Simulation summary

At the DFT-HSE06 level, tetragonal HfNb2N(1 0 1) surface in P4/nmm (9.3 Å film) (remark: doubtful: it includes the strain energy of another functional's geometry) shows a surface formation energy of 2.47 J/m^2.
At the optPBE-vdW level, monoclinic MgSnPAs(0 1 0) surface in Cc (8.5 Å film) (remark: doubtful: it includes the strain energy of another functional's geometry) shows a surface formation energy of 0.72 J/m^2.